Pt4S3Se7Sn (space group P3m1) by GFN1-xTB (tight binding) => cell volume per atom 18.0 Å³/atom
Cd2Hg6S5Te3 (space group P3m1) by GGA-PBEsol => cell volume per atom 28.6 Å³/atom
F2MnS6 (space group C2/m), biaxially strained by -3.6% in the (010) plane by rev-vdW-DF2 => total magnetic moment per atom 0.56 μ_B/atom
Al5As7GaIn (space group R3m) by HSE => ρ 4.226 g/cc, avg. NN distance r_NN 2.468 Å, cell parameter a 4.060 Å, lattice constant c 69.69 Å, average distance from the As site to its 4 nearest neighbors 2.488 Å